DFT results

Calculations on Th5GeSe4 (Immm) with r2SCAN+rVV10 yield a hyperbolic bandwidth of 0.00 eV and an interband ε2 averaged over 800–2500 nm of 28. With r2SCAN+rVV10, we obtain for NaAg3Br4 (I-42m) an average Bader volume of Na of 10.5 Å3, an average Bader volume of Ag of 25.3 Å3 and an average Bader volume of Br of 39.4 Å3.